Relaxed structures from a DFT study of interstitial H in amorphous In-Hf-Zn oxide (In:Hf:Zn = 3:1:2)

They can include metastable forms and reference structures, such as a clean host or a free molecule. Learned potentials proposed many of the starting structures, and made any amorphous part.

A periodic cell (Hf10In30O85Zn20), relaxed in r2SCAN:
145
Lattice="12.2939 0 0 0 12.2939 0 0 0 12.2939" pbc="T T T"
O 10.035 3.086 0.005
Zn 3.749 5.692 -0.001
O 10.619 9.5 0.04
O 8.703 11.992 0.009
In 11.635 1.583 0.07
Zn 2.306 8.248 0.2
O 4.011 9.232 0.319
In 5.191 2.072 0.398
Zn 8.962 8.381 0.372
O 5.013 4.261 0.512
O 3.099 1.346 0.634
O 2.014 4.486 0.615
O 8.205 5.269 0.607
In 3.611 11.414 0.691
O 11.398 6.6 0.775
O 5.627 12.097 0.875
O 7.244 9.152 0.987
Zn 11.81 10.768 1.145
In 8.396 3.256 1.339
In 5.485 7.844 1.495
Zn 2.114 2.689 1.627
O 11.046 0.277 1.761
Zn 9.118 0.002 1.904
O 0.092 2.59 1.852
O 3.867 6.403 1.87
O 1.296 7.829 1.857
In 1.937 5.732 2.376
O 9.385 7.822 2.388
O 8.156 1.611 2.518
O 5.539 2.385 2.459
Hf 11.483 7.644 2.518
O 2.725 10.763 2.451
Zn 6.337 0.557 2.748
In 5.008 4.501 2.653
Zn 8.525 6.02 2.705
O 6.599 6.338 2.677
O 11.657 9.655 2.664
O 9.535 4.284 2.903
Zn 7.988 9.386 2.934
O 2.877 3.922 3.041
Zn 11.465 4.076 2.975
O 7.854 11.332 3.058
In 2.739 8.662 3.186
O 0.001 5.795 3.347
Hf 11.978 1.203 3.425
O 4.801 8.595 3.366
O 1.971 1.271 3.581
O 0.308 11.796 4.222
Hf 2.515 11.764 4.206
O 2.324 6.874 4.271
O 10.213 1.009 4.359
In 8.689 2.498 4.376
O 4.704 11.847 4.44
O 12.194 2.971 4.468
O 11.7 7.955 4.625
O 1.646 9.73 4.645
Zn 5.306 10.023 4.616
O 4.955 5.149 4.657
In 6.282 6.919 4.687
O 7.021 9.031 4.717
Hf 11.745 10.031 4.692
In 2.568 2.921 4.801
O 7.447 4.07 4.755
Zn 8.802 11.841 4.758
O 9.764 10.202 5.084
O 8.399 6.813 5.179
Hf 0.598 6.474 5.42
O 7.663 0.877 5.607
O 4.382 2.196 5.616
Zn 3.589 6.191 5.602
In 5.825 3.68 6.017
O 2.054 4.911 5.965
In 8.614 8.725 6.111
O 3.913 9.42 6.087
O 2.364 11.684 6.242
In 5.524 0.465 6.309
O 9.534 3.179 6.28
In 8.849 5.155 6.278
O 11.543 5.34 6.39
In 11.632 2.931 6.465
O 1.571 2.348 6.582
O 5.152 6.993 6.555
Hf 2.035 9.668 6.707
O 12.203 10.241 6.733
O 1.393 7.684 6.844
O 6.982 4.912 7.342
O 6.113 10.929 7.281
In 8.682 1.525 7.486
O 10.955 1.243 7.585
O 6.37 2.124 7.594
In 5.23 8.915 7.557
In 2.333 0.788 7.735
O 4.218 4.247 7.651
O 9.854 8.37 7.694
Hf 2.159 4 7.813
Zn 11.071 11.643 7.807
O 9.005 11.684 7.902
O 7.275 8.711 7.995
Zn 11.584 8.963 8.114
O 4.328 0.53 8.2
O 9.476 5.68 8.316
O 0.063 3.562 8.377
In 5.465 5.884 8.488
In 11.536 5.564 8.552
O 2.111 9.699 8.758
Hf 7.486 10.795 8.802
Hf 4.914 2.574 8.979
Zn 8.046 4.457 8.978
O 0.956 0.273 9.132
O 2.819 2.566 9.118
O 1.73 5.466 9.062
O 4.306 7.684 9.108
O 8.687 2.717 9.213
O 12.182 7.52 9.248
In 8.667 7.601 9.269
Zn 11.884 1.794 9.352
In 2.079 7.579 9.36
O 11.512 10.503 9.433
O 7.228 6.133 9.799
Zn 4.735 11.926 9.923
O 5.479 4.23 9.954
O 7.174 0.047 10.055
O 8.495 9.783 10.307
O 5.685 10.214 10.272
Hf 1.148 10.898 10.307
O 10.527 0.857 10.616
O 4.739 1.533 10.699
O 11.618 5.298 10.655
In 8.504 1.535 10.903
Zn 4.894 8.514 10.87
In 10.143 11.039 10.946
O 2.972 11.658 10.949
Zn 2.521 1.459 10.994
O 0.776 2.466 11.046
In 1.207 4.602 11.042
O 9.559 7.213 11.156
O 1.063 9.051 11.238
O 2.39 6.669 11.289
In 11.627 7.84 11.301
In 6.543 5.115 11.578
O 5.456 6.939 11.878
O 0.248 11.733 11.945
O 7.168 2.706 12.012
In 10.114 5.235 12.029
In 6.941 10.884 11.954

A periodic cell (HHf10In30O85Zn20, charge +1), relaxed in r2SCAN:
146
Lattice="12.2939 0 0 0 12.2939 0 0 0 12.2939" pbc="T T T"
In 11.811 1.569 0.053
O 10.093 3.076 0.061
Zn 2.333 8.238 0.186
O 4.05 9.257 0.232
In 6.958 11.154 0.274
In 5.245 2.049 0.408
O 5.019 4.254 0.495
O 8.242 5.332 0.517
O 2.037 4.528 0.617
O 3.13 1.378 0.677
O 11.48 6.697 0.652
In 3.518 11.424 0.693
O 7.268 9.154 0.928
Zn 11.73 10.762 1.016
O 5.427 12.219 1.085
In 8.494 3.443 1.388
In 5.523 7.875 1.442
Zn 2.158 2.758 1.576
O 11.15 0.308 1.702
Zn 9.252 0.084 1.837
O 3.903 6.437 1.838
O 0.165 2.615 1.856
O 1.366 7.82 1.858
In 1.975 5.745 2.37
O 8.122 1.695 2.502
H 7.12 1.774 2.477
O 5.658 2.506 2.485
Hf 11.514 7.616 2.477
O 9.496 7.72 2.544
O 2.747 10.719 2.481
In 5.047 4.645 2.609
O 11.64 9.642 2.597
O 6.633 6.333 2.653
Zn 8.293 9.234 2.846
O 8.237 11.131 2.815
O 2.937 3.921 3.025
Zn 11.519 4.053 2.973
O 9.595 4.295 2.99
Zn 8.576 6.057 3.057
In 2.785 8.627 3.197
O 0.033 5.77 3.315
Hf 12.047 1.187 3.377
O 4.849 8.585 3.359
O 2.061 1.209 3.587
Zn 4.958 1.191 3.575
O 10.236 1.036 4.195
O 0.295 11.773 4.234
O 2.352 6.835 4.276
Hf 2.422 11.66 4.253
In 8.738 2.448 4.476
O 0.003 2.934 4.471
O 4.64 11.842 4.511
O 4.984 5.152 4.638
In 6.212 7.006 4.636
O 11.749 7.925 4.605
O 7.1 9.042 4.598
O 1.639 9.666 4.649
Zn 5.388 10.02 4.631
Zn 8.802 11.764 4.588
O 7.484 4.013 4.722
Hf 11.736 9.97 4.654
In 2.487 2.948 4.772
O 8.365 6.75 5.112
O 9.809 10.212 5.162
O 4.517 2.125 5.316
Hf 0.604 6.437 5.405
O 7.811 0.777 5.644
Zn 3.593 6.138 5.616
In 5.843 3.676 5.974
O 2.061 4.849 5.951
In 8.573 8.724 6.078
O 3.957 9.438 6.059
In 8.858 5.125 6.263
O 2.32 11.605 6.282
In 5.682 0.395 6.403
In 11.631 2.848 6.434
O 9.544 3.134 6.355
O 11.567 5.288 6.372
O 5.143 6.971 6.516
O 1.661 2.262 6.566
Hf 2.066 9.578 6.721
O 12.267 10.141 6.707
O 1.441 7.59 6.859
O 6.383 10.876 7.104
O 6.989 4.876 7.313
O 10.928 1.102 7.482
O 6.391 2.103 7.545
O 9.905 8.221 7.549
In 8.745 1.396 7.587
O 4.236 4.12 7.567
In 5.163 8.837 7.603
In 2.447 0.724 7.744
Hf 2.171 3.924 7.798
Zn 11.672 11.696 7.773
O 7.279 8.591 7.888
Zn 11.546 8.916 8.101
O 4.432 0.457 8.197
O 0.078 3.452 8.302
O 9.491 5.576 8.279
In 5.463 5.815 8.446
In 11.554 5.497 8.535
O 2.086 9.634 8.765
O 8.747 11.898 8.758
O 0.908 0.188 8.977
Hf 4.955 2.539 8.978
Zn 8.029 4.413 8.961
O 1.664 5.367 9.047
O 4.183 7.392 9.046
Hf 7.221 10.575 8.974
O 2.865 2.483 9.068
In 8.688 7.487 9.111
O 8.571 2.658 9.262
In 2.052 7.478 9.284
O 12.168 7.472 9.279
Zn 11.984 1.827 9.362
O 11.544 10.457 9.417
O 5.256 9.817 9.482
O 7.239 6.086 9.766
O 5.483 4.205 9.927
Zn 4.714 11.785 9.961
O 8.455 9.512 10.219
Hf 1.164 10.885 10.338
O 10.702 0.941 10.599
O 11.533 4.989 10.567
In 9.93 11.173 10.564
O 6.582 11.686 10.567
O 4.75 1.577 10.714
Zn 4.825 8.422 10.751
O 2.991 11.695 10.905
Zn 2.65 1.51 11.019
O 0.916 2.48 11.032
O 9.618 7.217 11.012
In 8.781 1.774 11.075
In 1.179 4.657 11.075
O 2.353 6.662 11.264
In 11.571 8.056 11.262
O 1.055 9.124 11.33
In 6.552 5.104 11.552
O 5.454 6.935 11.839
In 10.136 5.351 11.975
O 0.452 11.798 11.995
O 7.225 2.729 12.124
Zn 8.738 8.635 12.061
O 10.479 9.72 12.126
O 8.758 12.191 12.195
Zn 3.759 5.702 12.252

A periodic cell (HHf10In30O85Zn20, charge +1), relaxed in HSE06:
146
Lattice="12.2939 0 0 0 12.2939 0 0 0 12.2939" pbc="T T T"
O 10.096 3.078 0.046
In 11.799 1.567 0.056
Zn 2.325 8.24 0.181
O 4.049 9.252 0.238
In 6.94 11.144 0.19
In 5.255 2.043 0.404
O 5.036 4.254 0.491
O 8.245 5.308 0.471
O 2.03 4.549 0.611
O 11.468 6.72 0.639
O 3.145 1.379 0.701
In 3.531 11.422 0.706
O 7.257 9.178 0.912
Zn 11.706 10.771 1.013
O 5.438 12.204 1.031
In 8.512 3.443 1.372
In 5.517 7.882 1.444
Zn 2.151 2.771 1.567
O 11.124 0.317 1.7
Zn 9.211 0.096 1.827
O 3.916 6.424 1.841
O 0.158 2.606 1.858
O 1.386 7.815 1.869
In 1.992 5.75 2.377
O 8.117 1.726 2.514
H 7.118 1.817 2.482
O 5.657 2.505 2.477
Hf 11.528 7.615 2.476
O 2.764 10.731 2.493
In 5.048 4.643 2.597
O 9.511 7.728 2.555
O 11.655 9.634 2.597
O 6.638 6.346 2.65
Zn 8.294 9.245 2.844
O 8.273 11.135 2.859
O 2.934 3.925 3.025
Zn 11.513 4.058 2.988
O 9.589 4.314 2.962
Zn 8.584 6.071 3.06
In 2.786 8.637 3.205
O 0.052 5.77 3.308
Hf 12.042 1.183 3.374
O 4.843 8.594 3.352
O 2.05 1.211 3.607
Zn 4.947 1.213 3.592
O 10.236 1.036 4.199
O 0.297 11.764 4.223
O 2.369 6.842 4.275
Hf 2.419 11.663 4.264
In 8.733 2.422 4.497
O 12.277 2.925 4.477
O 4.645 11.854 4.531
O 5.011 5.149 4.621
In 6.223 7.004 4.629
O 11.77 7.919 4.599
O 7.103 9.022 4.612
Zn 5.389 10.016 4.647
Zn 8.837 11.757 4.618
O 1.654 9.67 4.66
Hf 11.749 9.96 4.656
In 2.48 2.952 4.766
O 7.489 3.977 4.755
O 8.364 6.727 5.124
O 9.828 10.184 5.187
O 4.497 2.144 5.312
Hf 0.631 6.438 5.406
Zn 3.616 6.129 5.601
O 7.839 0.774 5.686
O 2.085 4.847 5.938
In 5.826 3.672 5.976
In 8.59 8.695 6.071
O 3.964 9.444 6.09
In 8.81 5.095 6.267
O 2.312 11.607 6.292
In 5.676 0.401 6.419
In 11.635 2.855 6.441
O 9.561 3.138 6.354
O 11.629 5.294 6.405
O 5.164 6.968 6.502
O 1.658 2.273 6.56
Hf 2.071 9.581 6.738
O 12.275 10.131 6.71
O 1.466 7.589 6.861
O 6.374 10.891 7.1
O 6.965 4.867 7.314
O 10.944 1.102 7.472
O 6.341 2.112 7.526
In 8.785 1.377 7.593
O 4.223 4.138 7.58
O 9.896 8.213 7.564
In 5.173 8.813 7.605
In 2.435 0.739 7.735
Hf 2.156 3.931 7.793
Zn 11.685 11.693 7.78
O 7.288 8.6 7.871
Zn 11.542 8.911 8.108
O 4.408 0.463 8.197
O 0.073 3.449 8.308
O 9.48 5.561 8.264
In 5.455 5.803 8.445
In 11.538 5.496 8.541
O 8.768 11.877 8.742
O 2.071 9.612 8.783
Hf 7.221 10.573 8.947
O 0.922 0.183 8.98
Hf 4.934 2.543 8.977
Zn 8.012 4.398 8.952
O 4.184 7.376 9.03
O 2.852 2.492 9.051
O 1.663 5.356 9.065
In 8.675 7.481 9.104
O 8.536 2.628 9.253
In 2.052 7.459 9.273
O 12.171 7.464 9.286
Zn 12.003 1.823 9.377
O 11.542 10.46 9.421
O 5.267 9.797 9.472
O 7.231 6.091 9.755
O 5.512 4.197 9.92
Zn 4.687 11.77 9.94
O 8.438 9.523 10.219
Hf 1.154 10.884 10.354
O 6.566 11.705 10.511
O 10.692 0.943 10.601
O 11.531 4.992 10.57
In 9.922 11.177 10.551
O 4.719 1.594 10.72
Zn 4.816 8.412 10.748
O 2.987 11.677 10.931
Zn 2.651 1.504 11.046
O 9.619 7.227 10.993
In 8.783 1.781 11.073
O 0.918 2.483 11.054
In 1.17 4.659 11.076
O 2.364 6.675 11.253
In 11.561 8.07 11.253
O 1.026 9.143 11.366
In 6.543 5.122 11.545
O 5.461 6.94 11.85
In 10.136 5.373 11.966
Zn 8.735 8.649 12.047
O 0.435 11.818 11.991
O 7.237 2.697 12.141
O 10.471 9.732 12.108
O 8.736 12.187 12.176
Zn 3.759 5.705 12.258

A periodic cell (HHf10In30O85Zn20, charge +1), relaxed in r2SCAN:
146
Lattice="12.2939 0 0 0 12.2939 0 0 0 12.2939" pbc="T T T"
In 11.663 1.555 0.103
O 10.15 9.933 0.144
O 9.928 3.032 0.16
Zn 2.178 8.364 0.152
O 3.905 9.303 0.184
In 5.145 2.172 0.368
O 4.849 4.345 0.403
In 7.112 11.204 0.449
O 1.992 4.576 0.582
O 8.096 5.225 0.645
O 3.111 1.385 0.682
In 3.576 11.464 0.697
O 11.394 6.494 0.796
O 7.126 9.015 0.792
H 9.596 10.319 0.88
Zn 11.85 10.75 1.042
O 5.481 12.292 1.233
In 5.421 7.901 1.388
In 8.087 3.164 1.504
Zn 2.12 2.786 1.55
O 11.21 0.275 1.763
O 0.132 2.655 1.825
O 3.783 6.512 1.81
O 1.271 7.817 1.84
O 8.432 10.849 2.112
Zn 9.359 0.158 2.358
O 5.755 2.759 2.359
In 1.874 5.747 2.362
Hf 11.45 7.589 2.536
O 2.731 10.756 2.458
In 4.947 4.72 2.562
O 6.525 6.371 2.622
O 9.44 7.63 2.56
O 11.63 9.624 2.607
O 7.922 1.427 2.704
Zn 8.45 5.943 2.657
Zn 8.201 9.13 2.835
O 9.433 4.164 2.91
Zn 5.89 0.894 3.041
O 2.879 3.948 2.994
Zn 11.367 4.05 2.975
In 2.743 8.629 3.15
O 4.804 8.643 3.303
Hf 12.141 1.235 3.368
O 12.256 5.742 3.375
O 2.039 1.262 3.581
O 10.24 1.046 4.125
O 2.314 6.848 4.237
Hf 2.521 11.733 4.214
O 0.358 11.797 4.244
O 4.855 11.958 4.35
In 8.649 2.448 4.457
O 12.171 2.957 4.451
O 7.096 9.097 4.538
Zn 5.384 10.075 4.532
O 4.937 5.178 4.623
In 6.246 7 4.631
O 11.763 7.936 4.633
O 1.681 9.699 4.644
Hf 11.8 9.992 4.643
In 2.662 2.931 4.765
O 7.448 4.062 4.781
O 8.302 6.853 5.231
O 9.865 10.283 5.175
Hf 0.614 6.418 5.404
O 4.502 2.144 5.501
Zn 9.525 12.112 5.519
Zn 3.578 6.212 5.589
O 7.852 0.83 5.749
O 2.097 4.844 5.898
In 5.787 3.722 5.985
O 3.985 9.508 6.013
In 8.53 8.822 6.088
In 8.771 5.153 6.241
O 2.42 11.641 6.238
O 9.509 3.177 6.348
In 5.666 0.426 6.356
In 11.558 2.758 6.407
O 11.653 5.261 6.422
O 1.59 2.257 6.506
O 5.138 7.012 6.494
Hf 2.094 9.619 6.705
O 0.024 10.157 6.713
O 1.576 7.581 6.83
O 10.64 0.802 6.992
O 6.403 10.948 7.162
O 6.93 4.902 7.345
In 5.193 8.888 7.54
O 6.387 2.123 7.641
O 4.161 4.161 7.611
O 9.872 8.358 7.56
In 2.426 0.74 7.718
In 8.562 1.553 7.68
Hf 2.117 3.905 7.724
Zn 11.632 11.718 7.81
O 7.262 8.647 7.923
Zn 11.528 8.975 8.128
O 4.406 0.473 8.207
O 9.451 5.66 8.245
O 12.258 3.344 8.303
In 11.482 5.422 8.529
In 5.427 5.859 8.455
O 1.984 9.619 8.793
O 0.857 0.181 8.939
O 8.556 12.099 8.941
O 2.771 2.481 9.044
Hf 4.882 2.56 8.969
Zn 7.977 4.53 9.002
O 1.576 5.283 9.035
O 4.13 7.402 9.017
In 2.027 7.407 9.103
O 12.153 7.435 9.15
In 8.712 7.549 9.119
Hf 7.154 10.616 9.07
O 8.745 2.865 9.28
O 5.155 9.848 9.411
O 11.44 10.528 9.433
Zn 12.111 1.848 9.5
O 7.213 6.18 9.818
O 5.504 4.21 9.89
Zn 4.644 11.788 9.975
O 8.5 9.539 10.196
Hf 1.059 10.838 10.348
O 10.713 1.03 10.536
In 9.863 11.275 10.613
O 4.662 1.577 10.704
O 11.512 5.184 10.661
Zn 4.743 8.498 10.711
O 6.434 11.513 10.761
O 2.901 11.68 10.922
Zn 2.596 1.456 11.031
In 8.729 1.833 11.023
In 1.153 4.583 11.04
O 0.887 2.468 11.112
O 9.654 7.176 11.073
O 2.047 6.779 11.212
In 11.774 7.484 11.237
O 0.663 9.189 11.497
In 6.454 5.145 11.56
O 5.261 6.952 11.766
O 7.095 2.773 11.987
Zn 8.634 8.536 11.993
O 0.355 11.845 11.951
O 8.771 0.069 12.114
In 10.007 5.18 12.119
Zn 3.594 5.826 12.209

A periodic cell (HHf10In30O85Zn20, charge +1), relaxed in HSE06:
146
Lattice="12.2939 0 0 0 12.2939 0 0 0 12.2939" pbc="T T T"
In 11.671 1.556 0.107
Zn 2.167 8.361 0.149
O 10.133 9.96 0.129
O 9.941 3.053 0.152
O 3.894 9.305 0.185
In 5.153 2.181 0.366
O 4.869 4.349 0.397
In 7.102 11.207 0.421
O 1.986 4.592 0.589
O 8.102 5.225 0.614
O 3.125 1.392 0.698
In 3.578 11.465 0.707
O 11.388 6.518 0.779
O 7.112 9.022 0.777
H 9.57 10.35 0.849
Zn 11.819 10.761 1.039
O 5.481 12.278 1.219
In 5.415 7.909 1.392
In 8.115 3.172 1.498
Zn 2.12 2.797 1.556
O 11.196 0.288 1.757
O 0.131 2.645 1.834
O 3.802 6.495 1.819
O 1.29 7.816 1.853
O 8.419 10.858 2.081
Zn 9.342 0.157 2.379
O 5.719 2.752 2.357
In 1.896 5.755 2.373
Hf 11.463 7.587 2.535
O 2.728 10.777 2.464
In 4.952 4.716 2.557
Zn 8.453 5.959 2.619
O 6.528 6.381 2.627
O 9.454 7.636 2.567
O 11.635 9.617 2.61
O 7.921 1.458 2.705
Zn 8.201 9.141 2.822
O 9.425 4.18 2.89
Zn 5.875 0.891 3.023
O 2.88 3.954 3.006
Zn 11.361 4.058 2.987
In 2.739 8.647 3.158
O 4.787 8.676 3.275
Hf 12.129 1.234 3.372
O 12.275 5.743 3.367
O 2.02 1.271 3.611
O 10.22 1.016 4.117
O 2.33 6.861 4.239
Hf 2.51 11.737 4.223
O 0.354 11.791 4.238
O 4.86 11.958 4.366
In 8.647 2.424 4.472
O 12.11 2.939 4.463
O 7.103 9.069 4.538
Zn 5.387 10.063 4.543
O 4.967 5.171 4.615
In 6.281 6.976 4.639
O 11.781 7.931 4.628
Hf 11.806 9.982 4.644
O 1.687 9.707 4.652
In 2.682 2.931 4.769
O 7.456 4.027 4.806
O 9.87 10.268 5.185
O 8.312 6.83 5.257
Hf 0.638 6.419 5.407
O 4.499 2.15 5.515
Zn 9.534 12.104 5.542
Zn 3.604 6.206 5.572
O 7.858 0.826 5.767
O 2.123 4.845 5.891
In 5.787 3.714 5.987
O 3.983 9.504 6.035
In 8.55 8.795 6.079
O 2.411 11.642 6.249
In 8.749 5.125 6.255
In 5.657 0.428 6.364
In 11.551 2.753 6.425
O 9.513 3.171 6.353
O 1.593 2.269 6.5
O 11.706 5.266 6.452
O 5.161 7.011 6.48
Hf 2.095 9.619 6.718
O 0.024 10.147 6.714
O 1.585 7.583 6.835
O 10.65 0.803 6.998
O 6.379 10.96 7.163
O 6.913 4.895 7.341
In 5.2 8.869 7.536
O 6.374 2.116 7.635
O 4.157 4.167 7.624
O 9.87 8.342 7.567
In 2.423 0.755 7.71
In 8.552 1.541 7.686
Hf 2.105 3.912 7.723
Zn 11.653 11.718 7.809
O 7.271 8.659 7.897
Zn 11.522 8.972 8.137
O 4.391 0.485 8.212
O 9.448 5.642 8.244
O 12.255 3.341 8.305
In 11.476 5.424 8.535
In 5.42 5.846 8.453
O 1.973 9.606 8.803
O 0.872 0.181 8.939
O 8.566 12.073 8.907
O 2.767 2.488 9.03
Hf 4.875 2.56 8.967
Zn 7.957 4.519 8.997
O 4.128 7.383 9.001
O 1.58 5.276 9.054
In 2.028 7.397 9.106
In 8.7 7.543 9.106
Hf 7.147 10.609 9.051
O 12.159 7.426 9.154
O 8.706 2.84 9.284
O 5.157 9.825 9.395
O 11.439 10.537 9.437
Zn 12.133 1.85 9.52
O 7.206 6.189 9.806
O 5.542 4.202 9.882
Zn 4.629 11.776 9.965
O 8.495 9.537 10.178
Hf 1.051 10.841 10.357
O 10.718 1.04 10.55
In 9.846 11.286 10.583
O 4.65 1.598 10.71
O 11.513 5.189 10.662
Zn 4.736 8.494 10.713
O 6.421 11.502 10.737
O 2.9 11.674 10.94
In 8.745 1.85 11.039
Zn 2.603 1.456 11.052
O 0.894 2.484 11.13
In 1.146 4.599 11.054
O 9.652 7.182 11.056
O 2.07 6.78 11.206
In 11.755 7.5 11.222
O 0.649 9.185 11.496
In 6.45 5.165 11.555
O 5.269 6.959 11.779
O 7.11 2.756 12.015
Zn 8.629 8.557 11.97
O 0.36 11.851 11.954
O 8.746 0.062 12.064
In 10.013 5.197 12.112
Zn 3.603 5.827 12.219

A periodic cell (HHf10In30O85Zn20, charge +1), relaxed in r2SCAN:
146
Lattice="12.2939 0 0 0 12.2939 0 0 0 12.2939" pbc="T T T"
In 11.766 1.561 0.072
O 10.034 3.038 0.068
Zn 2.341 8.27 0.185
In 6.919 11.185 0.171
O 4.067 9.273 0.269
In 5.228 2.076 0.423
O 4.991 4.307 0.462
O 2.034 4.532 0.604
O 8.223 5.256 0.604
O 11.544 6.602 0.64
O 3.107 1.371 0.695
In 3.514 11.449 0.714
O 7.3 9.208 0.862
Zn 11.704 10.768 1.037
O 5.432 12.228 1.082
In 8.379 3.269 1.429
In 5.541 7.932 1.45
Zn 2.132 2.759 1.58
O 11.127 0.293 1.745
O 0.141 2.614 1.85
O 3.879 6.507 1.829
Zn 9.19 0.14 1.866
O 1.361 7.851 1.864
Zn 8.893 9.321 2.34
O 5.594 2.632 2.444
In 1.976 5.741 2.356
O 9.569 7.595 2.394
Hf 11.6 7.552 2.463
O 2.786 10.694 2.505
O 8.208 1.612 2.577
In 5.005 4.676 2.589
O 6.604 6.39 2.63
O 11.528 9.611 2.6
Zn 8.512 5.983 2.673
O 9.578 4.303 2.928
O 8.399 10.995 2.916
O 2.911 3.937 3.019
Zn 11.482 4.045 2.974
In 2.822 8.609 3.209
O 0.056 5.747 3.323
Hf 12.055 1.187 3.392
O 4.909 8.575 3.439
Zn 5.161 1.218 3.529
O 2.019 1.218 3.594
H 7.461 9.894 4.067
O 0.309 11.729 4.175
Hf 2.424 11.68 4.248
O 2.363 6.837 4.27
O 10.33 1.047 4.376
In 8.709 2.444 4.425
O 0.024 2.966 4.458
O 4.642 11.912 4.486
O 4.979 5.179 4.627
In 6.219 6.993 4.628
O 11.767 7.906 4.588
O 7.495 4.069 4.726
O 1.659 9.652 4.663
Hf 11.765 9.947 4.66
Zn 5.211 10.067 4.723
Zn 8.972 11.828 4.652
In 2.517 2.945 4.763
O 7.054 9.365 4.792
O 8.277 6.902 5.19
O 9.868 10.217 5.247
O 4.563 2.146 5.283
Hf 0.623 6.427 5.418
Zn 3.6 6.153 5.627
O 7.816 0.77 5.658
In 5.843 3.698 5.965
O 2.074 4.864 5.95
In 8.624 8.769 6.148
O 3.942 9.458 6.129
In 8.815 5.16 6.189
O 9.524 3.16 6.316
O 2.316 11.617 6.274
In 5.675 0.443 6.406
In 11.603 2.844 6.399
O 11.575 5.304 6.372
O 1.671 2.269 6.549
O 5.152 7.013 6.506
O 12.272 10.15 6.728
Hf 2.043 9.595 6.751
O 1.447 7.595 6.876
O 6.315 10.926 7.164
O 6.971 4.902 7.303
O 10.933 1.121 7.503
In 8.755 1.416 7.563
O 6.379 2.13 7.564
O 4.219 4.13 7.562
O 9.938 8.233 7.611
In 2.414 0.734 7.748
In 5.168 8.848 7.653
Hf 2.147 3.929 7.793
Zn 11.635 11.697 7.798
O 7.292 8.631 7.895
Zn 11.584 8.915 8.146
O 4.401 0.488 8.195
O 9.468 5.587 8.219
O 0.062 3.452 8.275
In 5.451 5.812 8.446
In 11.52 5.483 8.534
O 8.786 11.89 8.726
O 2.071 9.623 8.797
Zn 8.033 4.408 8.919
O 0.896 0.179 8.994
Hf 4.925 2.555 8.986
Hf 7.234 10.62 8.952
O 2.834 2.499 9.067
O 1.659 5.356 9.075
O 4.191 7.397 9.054
In 8.685 7.465 9.105
O 8.613 2.67 9.238
O 12.168 7.448 9.313
In 2.051 7.462 9.286
Zn 11.96 1.834 9.361
O 11.541 10.454 9.441
O 5.277 9.83 9.538
O 7.244 6.071 9.771
O 5.457 4.223 9.925
Zn 4.69 11.805 9.942
O 8.454 9.524 10.203
Hf 1.152 10.885 10.366
O 6.59 11.796 10.495
O 10.685 0.925 10.604
O 11.489 4.944 10.56
In 9.934 11.161 10.589
O 4.695 1.599 10.73
Zn 4.847 8.422 10.771
O 2.984 11.683 10.924
Zn 2.624 1.52 11.036
In 8.758 1.762 11.046
O 0.883 2.469 11.041
O 9.605 7.15 11.027
In 1.143 4.648 11.082
O 2.359 6.697 11.273
In 11.556 8.01 11.295
O 1.009 9.136 11.379
In 6.558 5.092 11.554
O 5.504 6.967 11.857
Zn 8.674 8.584 11.947
O 7.179 2.737 12.041
In 10.127 5.262 12.031
O 0.419 11.797 12.016
Zn 3.762 5.743 12.229
O 10.434 9.679 12.172
O 8.749 12.177 12.204
